Task: estimate the HSE06 on r2SCAN+rVV10 geometries result for WSSe on WSe2 (bilayer, AbA BcB, Se-W-S bottom to top) (anion positions in capital letters, lowest plane first, strained to remove the lattice mismatch) (remark: not checked against measurements).
Answer: calculated bandgap energy 1.9 eV

Task: estimate the transition-state theory on optB88-vdW//r2SCAN+rVV10 result for bis(ethylcyclopentadienyl)ruthenium adsorbed on a full inhibitor layer of acetic acid (bound by AcOH + OH* → C2H3O2* + H2O; 5.7 per nm²) on wurtzite CoO(0001) with 5.7 bridging OH per nm² (a model of cobalt's native oxide) (1.40 nm² cell, gas at 10 Pa) (remark: not checked against measurements; this method nearly closes the oxide's gap; with estimated vibrations).
Answer: log10 θ_mol,eq (fractional, non-reactive) at 250 °C -7.2

Q: What does DD-PBE0 on HSE06 geometries give for P on N's site in wurtzite GaN in P63mc (charge +1, spin 1/2, about C1 symmetry, nucleus: Ga with 3 N at 1.93 Å and 1 P at 2.23 Å, 2.23 Å from the atom with the most spin)?
A: The CQ(⁶⁹Ga) is 12.7 MHz and the spin-up minus spin-down electron count in the atom's Voronoi cell is -0.002 electrons.

Task: estimate the HSEsol result for the Zn(Ga)–Si(Ga) complex in monoclinic ZnGaInO4 in P2/m (cation-ordered supercell, global-minimum configuration found per charge state) (remark: not checked against measurements).
Answer: P_min (q = 0), lowest principal value of the elastic dipole tensor Pij (P > 0 for expansion) -3.3 eV, intermediate eigenvalue of the elastic dipole tensor in charge state 0 (positive for lattice expansion) -2.5 eV and highest principal component of the elastic dipole tensor, P_max (charge state 0, positive for expansion of the host) 2.6 eV

Q: What does rev-vdW-DF2//r2SCAN+rVV10 give for the etch step (*O)SiF3 + FNO(g) → *ONO + SiF4(g) (FNO breaking the last Si-O back bond; once the site has reacted with 2 HF) on OH-functionalized amorphous SiO2 at 4.1 OH/nm² (reacting Si initially has nearest neighbors F at 1.56, 1.57 and 1.57 Å and O at 1.60 Å and loses its bond to the one at 1.60 Å, 1.45 nm² cell) (remark: not checked against measurements; one patch of a glass that a learned potential made; one site of one small amorphous model; the surface is metastable, as it has a lower form)?
A: The initial-state adsorption energy Ead (negative for binding) is -0.38 eV, the overall reaction energy (isolated reactants to isolated products) is 0.00 eV, the energy of the adsorbed products relative to the separated reactants is -0.08 eV and the desorption energy E_des of the volatile product is 0.08 eV.

Q: What does HSE06//r2SCAN+rVV10 give for β-Si3N4(0001) with 6.0 OH and 6.0 NH per nm², after replacing 4.0 OH per nm² by F (1.50 nm² cell) (remark: the starting surface has a lower form)?
A: The valence band edge of the top half of the slab, referenced to the vacuum level is -7.06 eV and the CBM of the slab's upper half vs. vacuum is -1.00 eV.

Q: What does DFT-LDA give for wurtzite-structure AlN containing 4.17 at.% zinc and 4.17 at.% tin relative to total cations (unstressed single-domain crystal, disorder represented by a single Al44Zn2Sn2N48 quasirandom cell) (remark: not checked against measurements)?
A: The piezoelectric modulus e33 is 1.61 C m⁻², the piezoelectric modulus e31 is -0.66 C m⁻², the piezoelectric modulus e15 is -0.38 C m⁻² and the piezoelectric modulus e31,f of a laterally clamped film is -1.15 C m⁻².

Q: What does ωB97M-V/SMD//B3LYP-D4 give for the aqueous cleavage of the Si-O bond of Si(OSi(OH)3)2F-OSi(OH)3 (a cluster model of SiO2) by HF with H3O⁺ (with 3 extra water molecules treated explicitly, 1 mol L⁻¹ preassembled etchant, via an associative pathway) (remark: this method missed its lab check)?
A: The free energy of the pre-reaction complex with respect to the isolated reactants at 25 °C is 20.4 kJ/mol, the G(TS1) − G(separated reactants) for Si–F bond formation with H transfer at 25 °C is 67.8 kJ/mol, the G(adduct intermediate) − G(separated reactants) at 25 °C is 56.2 kJ/mol and the product-complex free energy at 25 °C, referenced to the free reactants is 19.9 kJ/mol.

Q: What does scalar-relativistic PBE0 give for an isolated pair of neutral Mg and Sn atoms (lowest electronic state found, head-on collision, by centre-of-mass energy) (remark: not checked against measurements)?
A: The r_min(E = 1 eV) is 2.093 angstrom, the r_min(E = 3 eV) is 1.916 angstrom, the r_min(E = 10 eV) is 1.621 angstrom, the r_min(E = 30 eV) is 1.310 angstrom, the r_min(E = 100 eV) is 1.010 angstrom and the r_min(E = 300 eV) is 0.770 angstrom.

Q: What does rev-vdW-DF2 give for SiI adsorbed on Sc/Si-terminated ScSi(010) (axes c < a < b) (remark: this method missed its lab check; the program warned about an electronic state; some starts fell apart, so it may be short-lived)?
A: The formation energy taking SiH4(g), HI(g) and H2(g) as reference states is -2.35 eV.

Q: What does RPBE//rev-vdW-DF2 give for splitting of Ir(C2H4)2* into Ir(C2H4)* + C2H4* on the mixed aluminum/iridium-terminated IrAl(110) surface?
A: The activation barrier relative to the adsorbed reactant is 0.85 eV.

Q: What does DFT-LDA give for a WS2/MoS2/WS2 trilayer with AbA CaC AcA stacking (bottom to top) (anion positions in capital letters, lowest plane first, strained to remove the lattice mismatch) (remark: not checked against measurements)?
A: The unit-cell parameter is 3.127 angstrom, the out-of-plane potential difference (top minus bottom, in vacuum) is 80.6 mV and the 2D sheet polarization normal to the plane (positive toward the top) is 0.714 pC/m.

Q: What does r²SCAN give for a freestanding 3.03-nm-thick (110)-oriented thin film of cubic Cu in Fm-3m (thickness 24 ML, temperature 300 K, current direction [1-10], resolved by atomic-sphere weights)?
A: The relative surface-state contribution to the ballistic conductance (states with over 75% weight within 5 Å of the surface) is 1 %.

Q: What does transition-state theory on r2SCAN+rVV10 (no better than guessing on published processes) give for the initial uptake of bis(cyclopentadienyl)ruthenium with no inhibitor on bare Ru(0001) versus amorphous SiO2 with 4.1 OH per nm² (precursor at 10 Pa) (remark: this method missed its lab check on sticking probabilities; first steps on ideal surfaces, not a film's selectivity; one patch of a glass that a learned potential made; the slab has a lower form; this approach missed its lab check on selectivity; uptake on Ru(0001) may be too high)?
A: The log10[uptake rate on Ru(0001) / uptake rate on SiO2] at 150 °C is 18.2, the log10[uptake rate on Ru(0001) / uptake rate on SiO2] at 250 °C is 14.6 and the log10[uptake rate on Ru(0001) / uptake rate on SiO2] at 350 °C is 12.2.

Q: What does HSE06 (relaxed in HSE06) give for interstitial O in amorphous In-Ga-Zn oxide (In:Ga:Zn = 2:3:1) (at a site where it rests at charge 0 as a peroxide ion, with O bonded to Ga at 1.94 Å, In at 2.25 Å, Ga at 2.29 Å, and O bonded to In at 2.21 Å, In at 2.35 Å, Fermi level at the conduction band minimum, against ½O2) (remark: a learned potential made the glass; not checked against measurements, and a related check on crystals missed; one site in one model)?
A: The defect formation energy E^f[X^q] for q = -2 is -0.99 eV.

Q: What does r2SCAN-D4/SMD//B3LYP-D4 give for HF2⁻-induced splitting of Si(GeH3)F2-GeH3 (SiGe model cluster) at its Si–Ge bond under aqueous conditions (3 added explicit waters, c(etchant) = 1 mol/L, along the associative path) (remark: this method missed its lab check)?
A: The Gibbs free energy of the fourth transition state (H transfer) relative to the separated reactants at 25 °C is -6.2 kJ/mol and the product-complex free energy at 25 °C, referenced to the free reactants is -116.4 kJ/mol.

Q: What does r²SCAN give for a Zn atom (bonded to 4 O; 3.55 Å from the defect) at an O vacancy (charge 0; the missing O was bonded to 2 In and 2 Zn; nearest metals In at 1.4 Å, Zn at 2.2 Å, Zn at 2.6 Å, Zn at 2.6 Å and In at 2.7 Å) in amorphous In-Ga-Zn-O (In:Ga:Zn = 5:1:6) (remark: not checked against measurements; a learned potential made the glass; with the core hole its sign may differ)?
A: The Zn 1s binding energy shift in the initial-state approximation, relative to the Zn mean in the pristine film is -0.24 eV and the Zn 1s binding energy shift without final-state effects, relative to the same atom in the absence of the defect is -0.07 eV.

Task: estimate the HSE06 on r2SCAN+rVV10 geometries result for Ga:Hf0.5Zr0.5O2 in the antipolar Pbca phase, 12.5 cation% Ga, with compensating V_O on 3.12% of O sites (unstressed, disorder represented by a single Hf14Zr14Ga4O62 quasirandom cell) (remark: not checked against measurements).
Answer: calculated bandgap energy (counting any defect levels) 5.4 eV

Task: estimate the GGA-PBEsol result for the point defect Co(Ni) in MnP-type NiSi (remark: not checked against measurements).
Answer: formation energy relative to the unstrained crystal at -1.5% hydrostatic volume strain -12 meV, formation energy relative to the unstrained crystal at +1.5% hydrostatic volume strain 12 meV, formation energy relative to the unstrained crystal at -2% biaxial strain in the (001) plane -74 meV, formation energy relative to the unstrained crystal at +2% biaxial strain in the (001) plane 57 meV, formation energy change ΔE_form (uniaxial stress ∥ [100], -1% strain) -1 meV and formation energy change ΔE_form (uniaxial stress ∥ [100], +1% strain) 2 meV

Q: What does HSE06 ΔSCF give for the mean line of the regular O atoms inside the amorphous HfO2 in a stack of Si(001) channel with La-doped HfO2/SiO2 as gate dielectric (remark: one small model of the interface; includes this model's interface dipole)?
A: The O 1s core-level shift relative to the mean binding energy inside the amorphous SiO2 on the channel's top face is -2.17 eV.

Q: What does PBE0-D3(BJ)/SMD//B3LYP-D4 with 12 explicit outer waters give for the aqueous deprotonation step [MoO2F3(H2O)]⁻ → [MoO2F3(OH)]²⁻ + H⁺ (remark: the same calculation in ωB97M-V/SMD missed its lab check; the method's mean absolute error on like measurements is 2.2 log units)?
A: The −log Ka at 25 °C is 5.5.

Q: What does ωB97M-V/SMD//B3LYP-D4 give for hydrolytic Si–N scission mediated by aqueous H3PO4 in a Si(NH2)2F-N(SiH3)2 cluster representing silicon nitride (3 added explicit waters, c(etchant) = 1 mol/L, along the associative path) (remark: this method missed its lab check)?
A: The product-complex free energy at 25 °C, referenced to the free reactants is -79.5 kJ/mol.

Task: estimate the scalar-relativistic r2SCAN result for a free pair of neutral beryllium and potassium atoms (energy: CM frame, scattering: classical, potential: repulsive part, state: lowest found) (remark: not checked against measurements).
Answer: momentum-transfer cross section at 100 eV 2.00 Å², momentum-transfer cross section at 300 eV 0.917 Å², momentum-transfer cross section at 1000 eV 0.348 Å² and momentum-transfer cross section at 3000 eV 0.123 Å²

Q: What does r2SCAN-D4/SMD//B3LYP-D4 give for Sn–O bond cleavage by H3PO4 in the tin silicate cluster model Sn(OH)3-OSi(OH)3 in aqueous solution (microsolvated by 3 extra waters, 1 mol/L etchant, metal binds the entering ligand first) (remark: this method missed its lab check; the change with temperature is unreliable; the vibrations don't confirm a saddle; the metal has fewer neighbors than in many solids, so may react far more easily than its film; the metal may hold too few waters; ωB97M-V's barriers on metals are below measured ones; forms with a further bridge, which can be much lower, were left out)?
A: The log10 of the per-bond transition state theory rate in s⁻¹ at 80 °C in 1 M etchant is 5.0 and the log10 of the per-bond transition state theory rate in s⁻¹ at 160 °C in 1 M etchant is 6.6.

Task: estimate the HSE result for the point defect Mn(Al) in AlSb (remark: spin-orbit coupling matters here, and is left out; may be too deep; less sure for a partly filled d or f shell; this method missed its lab check).
Answer: ε(-/0) − Ev 0.24 eV and Ec − ε(-/0) 1.51 eV

Q: What does r2SCAN-D4/SMD//B3LYP-D4 with 12 explicit outer waters give for the aqueous equilibrium [Co(OH)(H2O)5]⁺ ⇌ [Co(OH)2(H2O)4] + H⁺ (remark: the same calculation in ωB97M-V/SMD missed its lab check; the method's mean absolute error on like measurements is 2.6 log units)?
A: The −log Ka at 25 °C is 7.6.

Task: estimate the r²SCAN result for the Σ83 (119)[1-10] symmetric tilt grain boundary in diamond-cubic Ge (remark: not checked against measurements).
Answer: work of cohesion of the perfect crystal across the grain-boundary planes 2.89 J/m²

Task: estimate the r²SCAN result for an In atom (bonded to 5 O; 2.83 Å from the defect) at interstitial H (charge +1; as a hydroxyl; nearest metals Ga at 2.5 Å, Zn at 2.5 Å, Zn at 2.6 Å, Zn at 2.7 Å and In at 2.8 Å) in amorphous In-Ga-Zn oxide (In:Ga:Zn = 1:1:4) (remark: such values missed their lab check, which had only other elements; a learned potential made the glass).
Answer: ¹¹⁵In nuclear quadrupole coupling constant (C_Q) 191 MHz and electric field gradient asymmetry parameter 0.84

Q: What does r2SCAN + a Boltzmann size-effect model give for tetragonal Mo3B2 in P4/mbm ((101) surface orientation, in-plane transport direction orthogonal to [010], no grain boundaries, purely diffuse surface scattering) (remark: not checked against measurements; its bulk resistivity comes from a calculation that missed its lab check)?
A: The square-wire resistivity at 295 K and 5 nm linewidth is 37.0 micro-ohm cm, the square-wire resistivity at 295 K and 10 nm linewidth is 28.6 micro-ohm cm and the square-wire resistivity at 295 K and 20 nm linewidth is 24.5 micro-ohm cm.

Task: estimate the LAK on r2SCAN geometries result for an In atom (bonded to 5 O; 3.06 Å from the defect) at an O vacancy holding one H (charge -1; as H on metal; the missing O was bonded to 2 In and 1 Zn; nearest metals In at 1.9 Å, Zn at 2.1 Å, In at 2.2 Å, In at 3.2 Å and Zn at 3.6 Å) in amorphous In-Zn mixed oxide with a molar In-to-Zn ratio of 1:1 (remark: such values missed their lab check, which had only other elements; a learned potential made the glass; the structure isn't a minimum in HSE06; it may ionize in a larger cell; metals trap two of the electrons, and in HSE06 such forms are almost never as stable as charge +1).
Answer: ¹¹⁵In nuclear quadrupole coupling constant (C_Q) -226 MHz

Task: estimate the PBEsol ΔSCF on HSE06 geometries result for a C atom (bonded to 4 Si at 1.88 to 2.02 Å; 2.0 Å from the defect's centre; 1.2 Å into the 4H-SiC from the interface at the Si face (0001) of 4H-SiC) at a Si dangling bond (backed by three C) (charge -1; 0.4 Å into the 4H-SiC from the interface at the Si face (0001) of 4H-SiC) in a stack of SiO2 on the polar faces of 4H-SiC (model 3) (remark: atoms' shifts narrowly missed their lab check; one small model of the interface).
Answer: C 1s core-level shift relative to the mean binding energy inside defect-free 4H-SiC -0.51 eV, initial-state contribution to the C 1s core-level shift relative to the mean line position inside defect-free 4H-SiC -0.44 eV and screening contribution to the C 1s binding-energy shift, referenced to the average peak position inside the 4H-SiC without the defect -0.07 eV

Q: What does HSE06-D3(BJ)//r2SCAN+rVV10 give for the reaction O-H* + HfCl4 → O-HfCl3* + HCl (first ligand exchange) on amorphous Ta2O5 with 4.7 OH per nm² (1.27 nm² cell) (remark: r2SCAN+rVV10 missed its lab check on barriers; one patch of a glass that a learned potential made)?
A: The activation energy from the adsorbed state is 0.75 eV, the barrier height measured from the separated reactants is -1.56 eV and the reverse barrier from the adsorbed products is 0.49 eV.